DFT results

trigonal SrCa2As2 (P-3m1), (0001) in-plane biaxial strain of +2.4% by PBEsol+D3(BJ) -> calculated smallest direct gap 1.381 eV
monoclinic SrAl4O7 (C2/c), ε_[010] = -2%, uniaxial by HSE -> calculated smallest direct gap 5.662 eV; vs experiment: SrAl4O7 (C2/c): optical gap 5.11 eV (powder, doped with 15% Dy3+, combustion synthesis, UV absorption)
hexagonal SbSeBr (P63mc), same cell size and shape as SbSeCl by rev-vdW-DF2 -> calculated smallest direct gap 0.789 eV
M-type LuTaO4 (C2/c), -0.8% biaxial strain in the (001) plane by r²SCAN -> calculated smallest direct gap 4.687 eV
rhombohedral InGa2AlO6 (R-3) by GGA-PBEsol -> calculated smallest direct gap 2.829 eV
rhombohedral SnZnTe2 (R3m) by r2SCAN+rVV10 -> calculated smallest direct gap 0.565 eV
trigonal Cd3PbS3Te (P3m1) by optB88-vdW -> calculated smallest direct gap 0.348 eV
monoclinic Ge5Si3 (Pm) by HSE -> calculated smallest direct gap 0.853 eV